Calculated properties

r2SCAN+D3(BJ) predicts that Hf3TiO2 (space group C2/m) (fixed Hf3ZrO2 cell) has a N(E) within ~0.4 eV of EF of 0.399 states/eV per atom.
TASK predicts that V2Sn3S2Se8 (space group P3m1) has a N(E) within ~0.4 eV of EF of 0.374 states/eV per atom, a spin polarization near EF of 75.07 % and a largest local spin magnetic moment μ_spin of 1.823 μ_B.